DFT results

| crystal | case | functional | remark | result |
|---|---|---|---|---|
| InGaZnO$_{4}$ (amorphous) | O atom (neighbours Ga at 1.85 Å (which has 5 O), In at 2.08 Å (4 O), In at 2.10 Å (6 O); 3.79 Å from the defect) at an O vacancy (charge 0; the missing O was bonded to 3 In and 1 Ga; nearest metals In at 1.9 Å, In at 2.0 Å, In at 2.5 Å, Ga at 2.5 Å and Ga at 2.9 Å) | HSE06 on r2SCAN geometries | such values missed their lab check; a learned potential made the glass; the sign means little, as η is near 1 | ¹⁷O C_Q 3.37 MHz; quadrupolar asymmetry parameter η$_{Q}$ 0.81 |
| amorphous oxide with a metal composition of In:Ga:Zn = 5:1:3 | O atom (bonded to 3 In and 1 Zn; 2.96 Å from the defect) (the lower in shift of 2 such) at an O vacancy holding one H (charge -1; as H on metal; the missing O was bonded to 1 Ga and 2 Zn; nearest metals In at 1.6 Å, In at 1.8 Å, Zn at 1.9 Å, Zn at 3.5 Å and In at 3.6 Å) | r²SCAN | not checked against measurements; a learned potential made the glass; it may ionize in a larger cell; metals trap two of the electrons, and in HSE06 such forms are almost never as stable as charge +1; without the cell's charged background, about 0.2 eV higher per unit of positive charge; with the core hole its sign may differ | initial-state oxygen 1s core-electron binding energy minus its mean value in the film without defects -0.08 eV; change in the atom's initial-state O 1s binding energy on introducing the defect -0.09 eV |
| SiO2 on Si(001) (model 3) | Si atom (bonded to 1 H at 1.46 Å and 3 O at 1.62 to 1.64 Å; bonded to the added H; 1.9 Å into the amorphous SiO2 from the interface) at a regular Si-Si bond with added H (charge 0; spin moment 1 μB; 0.5 Å into the Si from the interface) in a stack | HSE06 ΔSCF | atoms' shifts narrowly missed their lab check; one small model of the interface; the mean of any spin-split line; the passivant doesn't stay bonded at the defect; the named bond stays whole, and another breaks; the frozen core made Si's shifts 12% too large in test molecules | ΔE$_{B}$(Si 2p) relative to the same atom in the defect-free system 0.15 eV |
| amorphous WO$_{3}$ with 4.1 OH/nm² (model of the native oxide on W) | reaction O-H* + HfCl4 → O-HfCl3* + HCl at a full inhibitor layer of (dimethylamino)trimethylsilane (bound by SiMe3(NMe2) + H* → SiC3H9* + C2H7N; 2.7 per nm²), less one molecule per cell,, 1.46 nm² supercell | HSE06-D3(BJ)//r2SCAN+rVV10 | not checked against measurements; from a constrained structure, not a true saddle; one patch of a glass that a learned potential made | transition-state energy relative to the separated reactants 0.69 eV; E$_{a}$ from the adsorbed state 1.98 eV; change in transition-state energy due to the inhibitor (inhibited − uninhibited, most favorable site on each) 1.56 eV |
| decomposition of chemisorbed or physisorbed IrF$_{5}$ to surface-bound IrF$_{4}$ and F on Al/Ir-terminated IrAl(110) | - | rev-vdW-DF2 | this method puts whole depositions too far uphill | reaction energy for separately adsorbed reactants and products -1.20 eV |
| amorphous phase of Cu$_{50}$Ta$_{50}$ | spin-degenerate calculation | r²SCAN | not checked against measurements; a learned potential made the glass; rough, from one cell | bulk modulus 190 GPa |
| NbCl$_{5}$ + Si$_{2}$H$_{6}$ → Nb(SiH$_{3}$)Cl$_{4}$ + SiH$_{3}$Cl (silylation, gas phase) | - | CCSD(T)//ωB97X-D3(BJ) | not checked against measurements | molar reaction enthalpy Δ$_{r}$H at T = 298 K 1.6 kJ mol⁻¹ |
| gas-phase dissociative ionization e⁻ + SbMe2(SMe) → SbMe2⁺ + SMe + 2 e⁻ | - | B2GP-PLYP-D3(BJ)//ωB97X-D3(BJ) | not checked against measurements | 0 K thermochemical limit for the reaction 10.01 eV |